Relaxed structures from a DFT study of these cases:
- bulk wurtzite Al0.86Sc0.14N; ordered alloy with zigzag chains of the rarer cation, stress-free
- bulk NiAs-type MoN; stress-free
- a shorted capacitor of wurtzite Al0.86Sc0.14N (0001) between Mo-ended MoN(0001) electrodes; 8 cation planes thick, ordered alloy with zigzag chains of the rarer cation, NiAs-type MoN strained to fit the film, abrupt single-domain model

They can include metastable forms, forms that only their symmetry keeps from distorting, and reference structures, such as a clean host or a free molecule. Many lattices were held, and may come from another functional. Learned potentials proposed many of the starting structures, and made any amorphous part.

A periodic stack of film and electrode (48 Al, 45 Mo, 92 N and 8 Sc atoms), relaxed in r2SCAN+rVV10 with its third lattice vector free:
193
Lattice="8.3742 0 0 -4.2013 7.2682 0 3.5195 0.1102 34.1475" pbc="T T T"
Al 2.387 2.109 0.016
Al 4.842 4.117 0.03
Al 1.796 5.145 0.024
Al -1.153 6.255 0.026
N 5.34 1.055 1.831
N 2.449 2.293 1.867
N -0.582 3.062 1.851
N 4.851 4.139 1.927
N 1.76 5.168 1.888
N -1.053 6.126 1.916
N 3.985 7.23 2.098
Sc 1.825 0.363 2.369
Al 7.086 1.418 2.507
Al 4.211 2.466 2.494
Al 1.166 3.489 2.503
Al -1.748 4.479 2.478
Al 3.551 5.436 2.479
Al 0.652 6.572 2.491
N 7.028 1.526 4.371
N 4.185 2.416 4.376
N 1.136 3.44 4.385
N -1.787 4.522 4.375
N 3.523 5.331 4.361
N 0.661 6.571 4.383
N 1.932 0.376 4.526
Sc 4.103 7.244 4.886
Al 5.325 1.051 4.99
Al 2.418 2.146 4.98
Al -0.639 3.143 4.99
Al 4.809 4.11 4.964
Al 1.767 5.135 4.984
Al -1.122 6.203 4.964
N -1.068 6.099 6.847
N 5.325 1.045 6.88
N 2.445 2.258 6.857
N -0.604 3.083 6.878
N 4.832 4.162 6.865
N 1.782 5.174 6.87
N 4.028 7.232 7.025
Sc 1.859 0.356 7.397
Al 7.094 1.411 7.475
Al 4.206 2.471 7.472
Al 1.167 3.488 7.468
Al -1.766 4.472 7.464
Al 3.551 5.451 7.465
Al 0.644 6.556 7.465
N 3.526 5.346 9.344
N 7.039 1.511 9.35
N 4.188 2.432 9.361
N 1.141 3.442 9.364
N 6.575 4.526 9.361
N 0.646 6.562 9.363
N 1.941 0.376 9.521
Sc 4.109 7.249 9.888
Al 5.324 1.049 9.956
Al 2.421 2.155 9.961
Al -0.637 3.14 9.957
Al 4.804 4.12 9.956
Al 1.765 5.137 9.96
Al -1.122 6.196 9.962
N 2.445 2.26 11.838
N -1.07 6.1 11.838
N 5.324 1.044 11.856
N 7.773 3.086 11.854
N 4.828 4.171 11.854
N 1.783 5.179 11.851
N 4.028 7.236 12
Sc 1.856 0.359 12.384
Al 7.096 1.412 12.449
Al 4.206 2.474 12.447
Al 1.173 3.492 12.448
Al 6.61 4.472 12.444
Al 0.642 6.555 12.449
Al 3.548 5.465 12.453
N 7.043 1.509 14.322
N 4.194 2.44 14.337
N 6.577 4.525 14.337
N 3.524 5.375 14.333
N 1.156 3.444 14.351
N 0.638 6.556 14.354
N 1.937 0.378 14.498
Al 5.325 1.048 14.92
Al 7.744 3.141 14.921
Al 4.801 4.138 14.918
Al 1.77 5.14 14.949
Sc 4.111 7.272 14.92
Al 2.435 2.147 14.952
Al -1.138 6.195 14.955
N 5.319 1.036 16.817
N 2.482 2.249 16.829
N 7.79 3.088 16.812
N 4.819 4.207 16.817
N -1.1 6.086 16.832
N 1.796 5.181 16.871
N 3.984 7.291 17.036
Al 4.261 2.485 17.445
Al 0.615 6.541 17.447
Sc 1.848 0.371 17.501
Al 7.054 1.473 17.487
Al 1.204 3.477 17.463
Al 6.596 4.434 17.452
Al 3.557 5.506 17.492
Mo 7.574 0.266 19.98
Mo 4.721 0.356 20.047
Mo 6.094 2.743 20.043
Mo 1.906 5.179 19.957
Mo 0.531 2.735 20.098
Mo 3.244 2.743 20.051
Mo -0.842 5.229 20.055
Mo 4.742 5.152 20.06
Mo 1.958 0.338 20.245
N 7.484 1.892 21.412
N 4.692 1.973 21.438
N 0.53 4.377 21.409
N 3.302 4.372 21.398
N 6.146 4.357 21.44
N 1.935 6.785 21.371
N 1.895 1.982 21.508
N 4.684 6.746 21.465
N -0.808 6.78 21.492
Mo 4.761 0.349 22.925
Mo 7.496 0.314 22.905
Mo 10.303 0.325 22.941
Mo 6.117 2.749 22.913
Mo 3.326 2.783 22.924
Mo 8.877 2.765 22.935
Mo 1.923 5.183 22.905
Mo 4.715 5.161 22.924
Mo 7.526 5.164 22.927
N 3.337 1.14 24.326
N 8.912 1.138 24.33
N 1.919 3.566 24.334
N 4.73 3.559 24.348
N 0.537 5.994 24.336
N 3.321 5.977 24.339
N 6.11 5.98 24.334
N 6.131 1.148 24.358
N 7.504 3.564 24.356
Mo 4.722 0.33 25.794
Mo 7.524 0.328 25.781
Mo 10.309 0.331 25.791
Mo 3.321 2.743 25.791
Mo 8.901 2.745 25.796
Mo 6.117 2.759 25.79
Mo 1.917 5.171 25.79
Mo 4.713 5.172 25.794
Mo 7.501 5.184 25.797
N 1.927 1.941 27.24
N 4.723 1.939 27.247
N 7.508 1.94 27.24
N 0.518 4.366 27.236
N 3.307 4.356 27.243
N 6.108 4.371 27.249
N -0.872 6.788 27.248
N 1.915 6.777 27.235
N 4.709 6.786 27.242
Mo 7.502 0.336 28.646
Mo 10.305 0.321 28.647
Mo 4.737 0.328 28.677
Mo 3.325 2.748 28.67
Mo 6.122 2.754 28.663
Mo 8.913 2.76 28.671
Mo 1.908 5.161 28.665
Mo 4.704 5.169 28.665
Mo 7.502 5.175 28.682
N 8.889 1.155 30.114
N 3.396 1.118 30.169
N 6.171 1.16 30.169
N 1.924 3.508 30.166
N 4.731 3.576 30.157
N 7.527 3.611 30.184
N 3.27 5.946 30.16
N 0.522 5.989 30.197
N 6.074 6.012 30.158
Mo 7.562 0.232 31.488
Mo 10.347 0.433 31.453
Mo 4.895 0.323 31.593
Mo 3.404 2.673 31.562
Mo 8.825 2.698 31.562
Mo 6.144 2.843 31.552
Mo 1.834 5.042 31.567
Mo 4.614 5.176 31.558
Mo 7.408 5.319 31.594
N 10.449 1.761 33.278
N 4.673 3.564 33.338
N 7.655 2.539 33.49
N 4.173 6.675 33.5
N 1.74 4.711 33.705
N 7.085 5.426 33.704
N 5.343 0.477 33.909
Sc 11.731 0.125 34.071
Al 8.815 1.174 34.077
Al 2.858 3.318 34.122
